First-principles data

Formula & Symmetry & System & Functional & Remark & Result \\
\hline
Σ9 (111)/(-1-15)[1-10] asymmetric tilt grain boundary in bcc W & - & - & DFT-PBEsol & the same calculation in r2SCAN missed its lab check & excess energy of the grain boundary per unit area 2.806 J/m² \\
clean copper (100) surface & - & ordered monolayer of the phosphonic acid C18H39O3P (R-PO(OH)2 → RPO3* + H2, R = octadecyl), 5.26 × 10¹⁴ molecules/cm², 2 per cell & rev-vdW-DF2 & this kind of calculation missed its lab check; such changes were mostly too negative & work function change upon coating 0.31 eV \\
amorphous SiO2 surface with an OH density of 4.1 nm⁻² & - & reaction O-H* + O-ZnMe* → (O)2Zn* + CH4 (later ligand exchange; following O-H* + ZnMe2 → O-ZnMe* + CH4; the grafted Zn is bonded to one O of the surface), A = 1.45 nm² per surface cell & transition-state theory on RPBE//r²SCAN+rVV10 & r2SCAN+rVV10 missed its lab check on barriers; may be largely strain; one patch of a glass that a learned potential made & log10[k(100 °C)/s⁻¹] -5.2; log10[k(200 °C)/s⁻¹] -1.6; log10[k(300 °C)/s⁻¹] 0.7; log10[k(400 °C)/s⁻¹] 2.4 \\
conversion of adsorbed RhCl(CO)2 and adsorbed AlCl3 into adsorbed AlCl4 and adsorbed Rh(CO)2 on Al/Rh-terminated RhAl(110) & - & - & r²SCAN+rVV10//rev-vdW-DF2 & the same calculation in rev-vdW-DF2 missed its lab check; a lower path, on which other bonds change too, may exist; only an estimate, as no saddle converged & transition-state energy relative to the separately adsorbed reactants 0.30 eV \\
Mo(N(CH3)2)4 adsorbed on Mo(110) precovered with 9.1 C per nm² & - & in-plane cell area 1.75 nm² & r²SCAN+rVV10//rev-vdW-DF2 & the same calculation in rev-vdW-DF2 missed its lab check on clean surfaces; the surface itself rearranges; the layer rearranges into a lower form than its reference; it may split as it lands; the layer has a lower arrangement that the search missed; may include a further rebuilding of the surface & adsorbate binding energy (negative = attractive) -5.05 eV \\
gas-phase reaction Si(CH3)3(OCH3) + cyclo[OSiH2OSiH2OSiH2] → Si(CH3)3(OSiH2OSiH2OSiH2OCH3) & - & second reactant: a molecular model of a siloxane ring of three Si; surface modeled: silica & PBE0-D3(BJ)//ωB97X-D3(BJ) & not checked against measurements & enthalpy of reaction at 298 K -45.3 kJ mol⁻¹ \\
ZnInGaO4 & R3m & interstitial Fe, ordered model, charge +3, 5 unpaired electrons, no free-carrier scattering, 1e20 defects/cm³, averaged over directions & PBEsol (partly with r²SCAN force constants) + T-matrix and Boltzmann transport & the same calculation in r2SCAN missed its lab check on dopants that give free carriers; the defect's scattering is probably a little low; leaves out scattering by the defect's spin or reorientation; the real, disordered material conducts heat much less well; probably a little high, from the phonon mesh & suppression of the phonon thermal conductivity at room temperature 36 %; additional thermal resistivity at room temperature 24 m K/kW \\
amorphous multicomponent oxide with In, Ga and Zn cations in a mole ratio of 10:1:1 & - & O atom (neighbours In at 2.13 Å (which has 5 O), In at 2.16 Å (5 O), In at 2.28 Å (6 O), In at 2.42 Å (5 O); 2.72 Å from the defect) at an O vacancy (charge 0; the missing O was bonded to 4 In; nearest metals In at 1.9 Å, In at 2.1 Å, In at 2.3 Å, In at 2.3 Å and In at 3.4 Å), 1 eV smearing, energy calibration from the experimental ZnO peak position & r²SCAN with half a core hole & such values missed their lab check; a learned potential made the glass & X-ray absorption onset E_onset at the O K edge (0.25 Mb criterion) 530.68 eV; O K-edge absorption centroid position in the 528–548 eV window 537.97 eV; position of the 1st of 4 absorption peaks at the O K edge 531.9 eV; energy of the 2nd of 4 maxima in the oxygen K-edge X-ray absorption spectrum 535.4 eV; energy of the 3rd of 4 peaks in the O K-edge XAS spectrum 538.6 eV; photon energy of the 4th of 4 absorption maxima at the oxygen K edge 545.5 eV \\
Mo3Si & Pm-3n & F interstitial & PBEsol + defect scattering theory & not checked against measurements & dρ_0/dc (c → 0) 14.7 μΩ cm per at.% \\
4H-SiC & - & F substituting for C, 4H polytype, charge 0, spin 1/2, on the quasi-cubic site of C, about Cs symmetry, nucleus: Si with 4 C at 1.87 to 1.89 Å, 3.33 Å from the atom with the most spin & DFT-HSE06 & - & net unpaired spin inside the atomic Voronoi polyhedron 0.020 electrons; PAW-sphere s spin population of the atom 0.005 electrons; integrated p spin density inside the atomic PAW sphere 0.011 electrons \\
scission of surface-bound CH3C(CH3)CH3 into surface-bound CH3CCH3 and CH3 on the N/Ti termination of TiN(100) & - & - & RPBE//rev-vdW-DF2 & - & reaction barrier measured from the adsorbed reactant 2.15 eV \\
polar o-Hf0.5Zr0.5O2 co-doped on the cation sublattice with La (3.12%) and Ta (3.12%) & - & stress-free, one SQS (Hf15Zr15LaTaO64), homogeneous switching, polar layers become spacers and spacers become polar & DFT-PBEsol & the same calculation in r2SCAN+rVV10 missed its lab check; another path to the same state is lower; real films switch at far lower fields & intrinsic E_c from the steepest slope of the path (forward) 13.5 MV/cm; intrinsic coercive field from the maximum slope of the switching path, backward 14.2 MV/cm \\
the gas-phase dissociative electron attachment e⁻ + IrO2(OH) → IrO(OH) + O⁻ & - & - & CCSD(T)//ωB97X-D3(BJ) & not checked against measurements; some of this molecule's thresholds have a large triples correction & thermochemical threshold E_th(0 K) 3.13 eV \\
bond scission of adsorbed CHCHCHCCCHO that gives CCHCHCCCHO* and H* on rhodium (211) & - & - & RPBE//rev-vdW-DF2 & - & reaction barrier measured from the adsorbed reactant 0.49 eV \\
amorphous WO3, OH coverage 4.1 nm⁻² (native WOx model) & - & tetrakis(tert-butoxo)hafnium adsorbed, A = 1.46 nm² per cell & r²SCAN+rVV10 & one patch of a glass that a learned potential made & shortest oxygen–hydrogen distance, from the molecule to the surface 1.60 Å; largest relative Hf–O bond length change (elongation) in the adsorbed molecule 5 %; net charge of the adsorbed molecule by Bader charge analysis 0.11 e \\
gas-phase dissociative electron attachment e⁻ + MoMeCl → MoMe⁻ + Cl & - & - & CCSD(T)//ωB97X-D3(BJ) & not checked against measurements & thermochemical threshold E_th(0 K) 3.37 eV \\